r2SCAN meta-GGA run on ZnHf₂₄Ge₁₅ (Imm2) finished: density = 12.05 g/cm³, E_compound − E_competing phases = 11 meV per atom, E_coh = 6.03 eV per atom, density of states at the Fermi level = 0.65 per eV per atom
DFT-LDA run on InTi₂N MAX phase finished: E_form = -1.34 eV per atom
a hydrogen-like model (on r2SCAN's band mass) run on In₂ZnAg₂S₅ (Cm), Alᵢ center (remark: a hydrogen-like estimate) finished: donor level below the CBM = 0.02 eV, depth of the deepest CTL from the closest band edge = 0.21 eV
the study of a defect (r2SCAN, against HSE06's band edges, with one trapped carrier's self-interaction removed) run on Sc₂GeO₅ (C2/c), Zn_{Sc} center finished: E_form (mid-gap Fermi level, growth conditions favoring the defect) = 0.38 eV
r2SCAN meta-GGA run on barium calcium tungstate (I4/m), V_{O}× center, under oxygen-rich conditions finished: formation energy E_f = 6.34 eV
DFT (PBEsol) run on HfNi6Si4 (R-3m), (02-21) surface, no spin finished: electron work function = 4.70 eV
r2SCAN meta-GGA run on ZnRh₂Gd (P4/mmm) (remark: the magnetic order is undecided) finished: largest atomic magnetic moment = 6.99 μB, saturation magnetization = 0.00 T, magnitude of the spin polarization at the Fermi level = 0.00 %, ferromagnetic stabilization energy relative to the lowest competing magnetic order = -2 meV per magnetic atom
r2SCAN meta-GGA run on TlHf₄N₂ (Cmcm) finished: bulk modulus B_0 = 181 GPa
r2SCAN meta-GGA run on Cr₃GeC (Cmcm) finished: average volume per atom = 11.8 Å3/atom
BEEF-vdW, on RPBE's structures run on Ti₂HfGe(010) surface (Cmcm) finished: E_ads(H) from BEEF-vdW = -0.25 eV
HSE06 hybrid DFT run on MnNiLiO₄ (Imma) finished: total magnetic moment per atom = 0.57 μB per atom
DFT-LDA run on BiBa₄S₂(130) surface (Cmcm) finished: surface energy = 0.44 J/m²
r2SCAN meta-GGA run on Ti6BN3 (P21/m), (10-3) surface finished: surface energy = 2.33 J/m²
a search for surface states (r2SCAN) run on weberite-type TaHo₃O₇ (remark: 4f levels left out) finished: theoretical extension of empty surface states into the gap from the conduction band edge = 0.00 eV, theoretical extent of occupied surface states into the band gap = 0.14 eV, theoretical total extent of surface states into the band gap = 0.14 eV
r2SCAN meta-GGA run on Li3Sr2Ge5 (Ibam) finished: E_form = -0.45 eV per atom
HSE06 hybrid DFT run on lithium pyrophosphate (P1̄) finished: theoretical energy band gap = 7.68 eV